DFT results

| formula | symmetry | theory | formation energy per atom [eV atom⁻¹] | experimental value |
|---|---|---|---|---|
| C9H10O4 | P-1 | r2SCAN+rVV10 | -0.37 | - |
| CoLaCa2Ba | P4/mmm | DFT (r2SCAN) | 0.09 | - |
| Al7Zn4Y3 | C2/m | DFT (r2SCAN) | -0.45 | - |
| La6Ir2Se3S | C2/m | r2SCAN+rVV10 | -1.80 | - |
| AlLiNa2As2 | Cmce | DFT (r2SCAN) | -0.77 | - |
| IrRhSi | F-43m | DFT (r2SCAN) | -0.64 | - |
| Sc2O2Se | Fddd | DFT (r2SCAN) | -3.18 | - |
| Al2AgNi3Hf2 | P3m1 | DFT (r2SCAN) | -0.50 | - |
| Ra2MgPuO6 | Fm-3m | r2SCAN+U | -2.97 | - |
| Cu9Mn3Gd2P7 | P-6 | DFT (r2SCAN) | -0.57 | - |
| CrMn2Te6 | P-31m | r2SCAN+rVV10 | -0.41 | - |
| Mn9Ta2Zr | R-3m | DFT (r2SCAN) | -0.02 | - |
| Bi3Co2La7 | Cmmm | r2SCAN+rVV10 | -0.63 | - |
| VCr2InO6 | R3 | r2SCAN+U | -2.26 | - |
| C16H28N2O10PtS4 | P-1 | r2SCAN+rVV10 | -0.48 | - |
| CaMg2Co9 | R-3m | DFT (r2SCAN) | 0.05 | - |
| Sc4PdInGa2 | R-3m | DFT (r2SCAN) | -0.66 | - |
| AgPt4B | C2/c | DFT (r2SCAN) | -0.14 | - |
| ZnIr3La2Sb4 | P-4m2 | DFT (r2SCAN) | -0.72 | - |
| Al4PdSc5 | P4/mmm | DFT (r2SCAN) | -0.56 | - |
| AgSbBrCl6 | C2 | r2SCAN+rVV10 | -0.65 | - |
| Y3Sc4 | C2/m | DFT (r2SCAN) | 0.10 | - |
| C13H13N5S | P-1 | r2SCAN+rVV10 | -0.01 | - |
| VTi2Mg | P4/mmm | DFT (r2SCAN) | 0.07 | - |
| BaMg2ZnIn | I4mm | DFT (r2SCAN) | -0.28 | - |
| Zn7Au6 | R-3m | DFT (r2SCAN) | -0.14 | - |
| YSiB | P-6m2 | DFT (r2SCAN) | -0.71 | - |
| CuRhY2 | P21/m | DFT (r2SCAN) | -0.58 | - |
| NpLi2O4 | Pnma | DFT (r2SCAN) | -2.78 | NpLi2O4 (phase not stated): formation enthalpy -1828.2 kJ/mol, or -2.7069 eV/atom (298.15 K) |
| Rh4Mg2Si3 | Cmce | DFT (r2SCAN) | -0.75 | - |
| CuPdSr2P2 | P-6m2 | DFT (r2SCAN) | -1.04 | - |
| GaAcSe3 | C2/m | r2SCAN+rVV10 | -1.51 | - |